{"formula": "SrMgAu5", "sg": "I-4m2", "case": "(100) surface, 14.3 Å film", "xc": "r2SCAN+SOC", "remark": "doubtful: it includes the strain energy of another functional's geometry", "surface energy per unit area [J/m²]": 1.0}
{"formula": "K2TeSe3", "sg": "P21/c", "case": "(001) surface, 18.8 Å film", "xc": "GAM", "remark": "doubtful: it includes the strain energy of another functional's geometry", "surface energy per unit area [J/m²]": 0.1}
{"formula": "(10-10)-oriented TiPd2In surface", "sg": "P6_3/mmc", "case": "7.6 Å slab", "xc": "DFT-LDA", "remark": "doubtful: it includes the strain energy of another functional's geometry", "surface energy per unit area [J/m²]": 2.0}
{"formula": "(001)-oriented Co8Al surface", "sg": "I4/mmm", "case": "7.0 Å slab", "xc": "r2SCAN+rVV10", "remark": "doubtful: it includes the strain energy of another functional's geometry", "surface energy per unit area [J/m²]": 2.7}